First-principles data

4H-carborundum, N_{C}-Si_{C} complex, 4H polytype, charge 0, spin 1/2, on the hexagonal site of C and the quasi-cubic site of C, about Cs symmetry, nucleus: C with 4 Si at 1.87 to 1.91 Å, 3.53 Å from the atom with the most spin, mean of 2 alike
functional: HSE
remark: this charge is never the stable one
principal ¹³C hyperfine value (smallest in size): 19.2 MHz
principal ¹³C hyperfine value (middle in size): 19.6 MHz
principal ¹³C hyperfine value (largest in size): 20.1 MHz
core-polarization part of the isotropic ¹³C hyperfine coupling: 0.81 MHz